Computed values

Q: What does r2SCAN give for the (111) surface of Ni6GaAs (space group P4/mmm)?
A: The surface energy is 1.89 J/m2.

Task: estimate the PBEsol result for the (001) surface plane of Co$_5$Rh (space group Cm, monoclinic).
Answer: surface energy 2.65 J/m2

Q: What does r2SCAN give for the (10-14) surface of SrTi(BO3)2 (space group R-3)?
A: The surface energy is 0.72 J/m2.

Task: estimate the r²SCAN+rVV10 result for the (114) surface plane of KSrCu$_2$Te$_4$ (space group I4mm, tetragonal).
Answer: surface energy 0.47 J/m2

Q: What does r²SCAN+rVV10 give for the (010) surface of CsGdCdTe3 (space group Cmcm)?
A: The surface energy is 0.28 J/m2.

Task: estimate the r²SCAN+rVV10 result for the (001) surface plane of Sr$_2$Bi$_2$O$_2$S$_3$ (space group C2/m, monoclinic).
Answer: surface energy 0.58 J/m2

Task: estimate the r2SCAN result for the (101) surface of ScNiCu (space group Pnma) (no spin).
Answer: surface energy 1.67 J/m2

Q: What does r²SCAN+rVV10 give for the (0001) surface of InSnTe (space group R-3m)?
A: The surface energy is 0.12 J/m2.

Q: What does r2SCAN give for the (20$\bar{2}$5) surface plane of ordered Cs$_{0.5}$K$_{0.5}$ClO$_4$ (space group R$\bar{3}$m, rhombohedral)?
A: The surface energy is 0.21 J/m2.

Task: estimate the r2SCAN result for the (10$\bar{1}$0) surface plane of Sr$_3$Co(CN)$_3$ (space group P6$_3$/m, hexagonal) (without spin polarization).
Answer: surface energy 0.61 J/m2

Q: What does r2SCAN give for the (110) surface plane of Zr$_3$Ga$_3$C (space group Fd$\bar{3}$m, cubic)?
A: The surface energy is 1.62 J/m2.

Task: estimate the r2SCAN result for the (101) surface of HgAl2S4 (space group I-4) (remark: may be polar).
Answer: surface energy 0.52 J/m2

Task: estimate the r2SCAN result for the (31$\bar{1}$) surface plane of Hf$_2$TiO$_6$ (space group P2$_1$/c, monoclinic).
Answer: surface energy 1.21 J/m2

Measurements on Si3N4 (phase not stated) find a mean surface energy of 1.8 J/m² (powder, clean, not oxidised).
Q: What does r2SCAN give for the (100) surface plane of spinel Si$_3$N$_4$?
A: The surface energy is 2.70 J/m2.

Task: estimate the r2SCAN result for the (211) surface plane of CuCo$_4$Se$_8$ (space group F$\bar{4}$3m, cubic) (without spin polarization).
Answer: surface energy 0.63 J/m2

Task: estimate the r2SCAN result for the (131) surface plane of Sc$_3$CoGa$_5$ (space group Amm2, orthorhombic).
Answer: surface energy 1.43 J/m2

Q: What does r2SCAN give for the (111) surface of fcc La (space group Fm-3m)?
A: The surface energy is 0.73 J/m2.

Q: What does r2SCAN give for the (012) surface plane of MgSiSbP (space group I2$_1$2$_1$2$_1$, orthorhombic)?
A: The surface energy is 0.65 J/m2.

Q: What does r2SCAN give for the (001) surface plane of ZrNi$_3$Zn$_9$ (space group C2/m, monoclinic) (without spin polarization)?
A: The surface energy is 1.39 J/m2.

Q: What does r2SCAN give for the (131) surface plane of TiWTc (space group Cmcm, orthorhombic)?
A: The surface energy is 3.05 J/m2.

Q: What does r2SCAN give for the (100) surface plane of η-carbide-type Mo$_3$Fe$_3$N?
A: The surface energy is 2.76 J/m2.

Task: estimate the r2SCAN result for the (111) surface plane of Sc$_3$ZrO (space group P4/mmm, tetragonal).
Answer: surface energy 1.26 J/m2

Q: What does r2SCAN give for the (001) surface plane of α-Sr$_2$VO$_4$?
A: The surface energy is 0.73 J/m2.

Task: estimate the r2SCAN result for the (110) surface of V3Ni (space group Pm-3n).
Answer: surface energy 2.98 J/m2